Computed values

compound, system, functional, remark, log10 of the uptake rate on NH-covered TiN over that on SiO2 (250 °C), log10 of the uptake rate on NH-covered TiN over that on SiO2 (400 °C), log10 of the uptake rate on NH-covered TiN over that on SiO2 (550 °C)
"TiN(111), with a full layer of NH in the places of the next N versus amorphous SiO2 with 4.1 OH per nm²", "initial uptake of MoOCl4 with no inhibitor, precursor at 10 Pa", transition-state theory on r2SCAN+rVV10 (no better than guessing on published processes), "this method missed its lab check on sticking probabilities; first steps on ideal surfaces, not a film's selectivity; one patch of a glass that a learned potential made; the slab has a lower form; this approach missed its lab check on selectivity; uptake on NH-covered TiN may be too high", 1.2, 1.8, 2.3